crystal	symmetry	system	functional	remark	result
monoclinic Cu2ZnGeS3Te	Cm, #8	shear strain of +4.5% between the [001] and [010] directions	HISS+SOC	-	computed Eg^dir 1.717 eV; elastic strain energy 5.123 meV atom⁻¹; shear component of the stress tensor 1.773 GPa
rhombohedral Sc3In3GaN7	R3m, #160	(0001)-plane biaxial strain: -1%	HSE03	-	computed Eg^dir 1.788 eV
cubic Lu4C3	I-43d, #220	-	HLE16	-	computed Eg^dir 1.004 eV
orthorhombic La2Y2O4TeSe	Amm2, #38	-	HSE06	-	computed Eg^dir 2.998 eV
InGaAl4P6	P3m1	-	MS0	-	computed Eg^dir 2.021 eV
dolomite-type SrMgC2O6	-	(0001) in-plane biaxial strain of +2%, no out-of-plane cell relaxation	HISS+SOC	-	computed Eg^dir 8.249 eV
tetragonal SrAg2Se2	I4/mmm, #139	-	r²SCAN	-	computed Eg^dir 1.119 eV
monoclinic AlB3PAs3	Pm, #6	-	SCAN	doubtful: the gap is so narrow that the bands may be crossed or inverted	computed Eg^dir 0.502 eV